{"compound": "Sn2Ag8Mg (1 1 0) surface", "space_group": "C2/m", "system": "film thickness 3.9 Å", "method": "HSE06", "density of states within about 0.2 eV of the Fermi level [states/eV per atom]": 0.346}
{"compound": "CsF2", "space_group": "I4/mmm", "system": "(001) surface, 10.7 Å film", "method": "r2SCAN+SOC", "density of states within about 0.2 eV of the Fermi level [states/eV per atom]": 0.835}